Computed values

According to GGA-PBEsol, MnBeS2 (I-42d) (at p = 4.5 GPa) has a reciprocal of the direction-averaged inverse hole effective mass of 1.214 mₑ, a max. atomic spin moment ms of 3.797 μ_B and a median energy of optical transitions of 4.638 eV. According to r²SCAN, BiSr4Br5 (C2/m) has a reciprocal of the direction-averaged inverse hole effective mass of 0.535 mₑ, a GH of 9.17 GPa, a VRH-averaged elastic modulus E of 22.73 GPa, a νH of 0.240 and a longitudinal sound speed in the polycrystalline material of 2.564 km/s. According to LAK, Sc2Ca3O6 (I4/mmm) has a reciprocal of the direction-averaged inverse hole effective mass of 1.270 mₑ. At the r2SCAN+rVV10 level, Ge2ZnO3 (P2_1/m) (constrained to the Sn2ZnO3 lattice) shows a reciprocal of the direction-averaged inverse hole effective mass of 2.972 mₑ. At the vdW-DF-cx level, Li2HCl (R-3m) (biaxial ε∥ = +2%, (0001) plane) shows a reciprocal of the direction-averaged inverse hole effective mass of 0.850 mₑ, a strain energy per atom of 2.514 meV per atom and an average in-plane normal stress (+ tensile, − compressive) of 1.558 GPa. At the rVV10 level, C6H8O4 (P1) (at p = 3 GPa) (remark: doubtful) shows a reciprocal of the direction-averaged inverse hole effective mass of 4.029 mₑ. According to mTASK, TaNa2CsSe3O (Cm) (at p = 3 GPa) (remark: doubtful) has a reciprocal of the direction-averaged inverse hole effective mass of 1.328 mₑ. At the r²SCAN level, quartz-type GeO2 (remark: doubtful) shows a reciprocal of the direction-averaged inverse hole effective mass of 5.043 mₑ. According to rVV10, C4S6 (P21/c) (-3% biaxial strain in the (010) plane) has a reciprocal of the direction-averaged inverse hole effective mass of 1.819 mₑ, a strain energy per atom of 1.495 meV per atom and an average in-plane normal stress (+ tensile, − compressive) of -0.445 GPa. At the GGA-PBEsol level, CaMg5Se6 (C2/m) (+1.6% biaxial strain in the (100) plane, other dimensions held) shows a reciprocal of the direction-averaged inverse hole effective mass of 0.365 mₑ, a strain energy per atom of 4.768 meV per atom and an average in-plane normal stress (+ tensile, − compressive) of 2.238 GPa. According to r²SCAN, RbKAuAs (P21/m) (remark: doubtful) has a reciprocal of the direction-averaged inverse hole effective mass of 1.788 mₑ. According to r²SCAN, Mg2Pb3Se2Te3 (Immm) has a reciprocal of the direction-averaged inverse hole effective mass of 0.329 mₑ. At the mBJ level, ZrGeO4 (I41/a) (remark: doubtful) shows a reciprocal of the direction-averaged inverse hole effective mass of 1.748 mₑ. According to vdW-DF2, CSe2 (Pa-3) (at 3 GPa) has a reciprocal of the direction-averaged inverse hole effective mass of 0.901 mₑ. At the r2SCAN+D3(BJ) level, C4H6N2S3 (P2_1/c) (remark: doubtful: the cell isn't fully relaxed) shows a reciprocal of the direction-averaged inverse hole effective mass of 4.381 mₑ. At the PBEsol+D3(BJ) level, Zn3Cd2MgTe6 (P3m1) shows a reciprocal of the direction-averaged inverse hole effective mass of 0.224 mₑ. According to r²SCAN, Zn4Cd3S5Se2 (R3m) (constrained to the Mg3Zn4S5Se2 lattice) has a reciprocal of the direction-averaged inverse hole effective mass of 0.504 mₑ. At the PBEsol+U level, GeMg3O4 (R-3m) (remark: doubtful) shows a reciprocal of the direction-averaged inverse hole effective mass of 3.574 mₑ. According to DFT-LDA, BiAg2SbO4 (C2) (remark: doubtful: it relaxed to a cell whose proportions differ from the given one's by over 8%) has a reciprocal of the direction-averaged inverse hole effective mass of 0.970 mₑ. According to SOGGA, Ga2Pb2O5 (Immm) (remark: doubtful) has a reciprocal of the direction-averaged inverse hole effective mass of 1.835 mₑ. According to HLE17, AgLa2LiO2S2 (P-4m2) has a reciprocal of the direction-averaged inverse hole effective mass of 0.777 mₑ. According to GGA-PBEsol, Al5In2P6As (R3m) (biaxial ε∥ = +1.5%, (11-20) plane) has a reciprocal of the direction-averaged inverse hole effective mass of 0.307 mₑ, a strain energy per atom of 4.751 meV per atom and an average in-plane normal stress (+ tensile, − compressive) of 2.290 GPa. At the rVV10 level, C10H16N2S2 (P-1) (at 1 GPa) shows a reciprocal of the direction-averaged inverse hole effective mass of 1.659 mₑ. At the rev-vdW-DF2 level, SnTeS4 (P2/m) (under +4.5% shear between [100] and [010]) (remark: doubtful) shows a reciprocal of the direction-averaged inverse hole effective mass of 0.526 mₑ.